formula & case & method & remark & Ti 2p3/2 binding energy shift relative to the substrate peak [eV] \\
\hline
clean TiN(100) & surface Ti atom (bonded to 5 N, and to O of the adsorbate; 0.1 Å above the adsorbate-free surface's top heavy atom) beside reacted SOCl2 (split into OS (on Ti) and 2 × Cl (on Ti)), coverage 0.86 per nm² & PBEsol ΔSCF on r²SCAN+rVV10 geometries & its lab check passed, but had no case like this; other products may be lower & 0.50 \\